DFT results

With r2SCAN+rVV10, we obtain for the (10-12) surface plane of MoSe2 (molybdenum diselenide) (space group P31m) (remark: perhaps lowered by a distortion) a specific surface energy of 0.42 J/m².

With r2SCAN, we obtain for the MnRh2Sc(212) surface (space group P4/mmm) a specific surface energy of 2.01 J/m².

Calculations on the WC-type vanadium mononitride(30-31) surface with r2SCAN yield a specific surface energy of 3.32 J/m².

Calculations on the CaSc4Tb3Te8(12-32) surface (space group R-3m) with r2SCAN yield a specific surface energy of 0.61 J/m².

With r2SCAN, we obtain for the (001) surface of Li2MgGa (space group P4/nmm) a specific surface energy of 0.80 J/m².

With r2SCAN, we obtain for the (111) surface of CaCl2 (space group Fm-3m) a specific surface energy of 0.21 J/m².

Calculations on the Be3Te4Zn(210) surface (space group Pmn21) with r2SCAN yield a specific surface energy of 0.35 J/m².

With r2SCAN, we obtain for the AgAlSe4Zn2(001) surface (space group I-42m) a specific surface energy of 0.46 J/m².